MACE-MPA-0 (machine-learned potential) run on HfZr5N6 (space group Pmmm), O substituting for N (site 4 of 4), 1 in 12 finished: substitution energy = -1.55 eV
LAK run on TaMoSe4 (space group P-6m2), Nb substituting for Ta, 1 in 4 (remark: doubtful: it includes the strain energy of another functional's geometry) finished: substitution energy = -0.22 eV
PET-OMAD-S (machine-learned potential) run on NiCoSi4 (space group #166), As_Si defect (4-fold site), substitution level 1/16 finished: substitution energy = 1.02 eV
PBEsol run on Nb5C2N3 (space group P-6m2), B substituting for C, 1 in 8 finished: substitution energy = 1.36 eV
MACE-MPA-0 (machine-learned potential) run on Al2ScIn3N6 (space group #157), Hg_In defect, substitution level 1/9 finished: substitution energy = 2.63 eV
PET-OMAD-S (machine-learned potential) run on GaAlAsBi (space group #160), Cd_Ga defect, substitution level 1/7 finished: substitution energy = 0.56 eV
MACE-MPA-0 (machine-learned potential) run on Nb4C2PS (space group #187), B_C defect, biaxial ε∥ = +2.4% on (0001), doping level 1/8 finished: substitution energy = -0.50 eV
PET-OMat-S+D3(BJ) (machine-learned potential) run on SnTiF8 (space group #65), Bi_Ti defect, substitution level 1/4 finished: substitution energy = 6.94 eV
PBE run on TaTiCN (space group #160), O_N defect, substitution level 1/7 (remark: doubtful: it includes the strain energy of another functional's geometry) finished: substitution energy = -1.33 eV
LDA run on Al6Co5Ru (space group #123), Ir_Co defect (site 1 of 3), substitution level 1/10 (remark: doubtful: it includes the strain energy of another functional's geometry) finished: substitution energy = -0.64 eV
r²SCAN run on WMoN2 (space group Pmc21), Nb substituting for Mo, 1 in 8 finished: substitution energy = -1.26 eV
PBE run on ordered In0.2Al0.8As0.8Sb0.2 (space group #44), Ga_Al defect (site 2 of 4), substitution level 1/12 (remark: doubtful: it includes the strain energy of another functional's geometry) finished: substitution energy = 0.18 eV
LDA run on GeBi2Te4, Br_Te defect (3-fold site) in a sheet, substitution level 1/16 (remark: doubtful: it includes the strain energy of another functional's geometry) finished: substitution energy = -0.37 eV
PBEsol run on VAlC2 (space group #160), Pb_Al defect, substitution level 1/7 (remark: doubtful) finished: substitution energy = 3.12 eV
PBEsol+D3 run on indium(III) nitride, Si_N defect, substitution level 1/18 (remark: doubtful: it includes the strain energy of another functional's geometry) finished: substitution energy = 3.39 eV
LDA run on TiNbC2 (space group R-3m), N substituting for C, 1 in 14 (remark: doubtful: it includes the strain energy of another functional's geometry) finished: substitution energy = -2.10 eV